Calculated properties

crystal, symmetry, system, theory, result
Bi2CdO4 (bismuth cadmium oxide), I4_1/amd, -, r²SCAN, crystallographic density Dx 7.96 g/cm3; decomposition energy (negative if stable) -6 meV atom⁻¹; E_coh per atom 3.71 eV atom⁻¹
Sr2HfO4 (strontium hafnium oxide), P4_2/ncm, -, r²SCAN, crystallographic density Dx 6.51 g/cm3; decomposition energy (negative if stable) 11 meV atom⁻¹; E_coh per atom 6.49 eV atom⁻¹
Hf36Ge12N12Cl, Pm, NM calculation, r²SCAN, crystallographic density Dx 12.60 g/cm3; E_coh per atom 6.64 eV atom⁻¹; DOS at the Fermi level 0.369 per eV per atom
FeTiSn(PO4)3, R3c, -, r2SCAN+U, crystallographic density Dx 3.53 g/cm3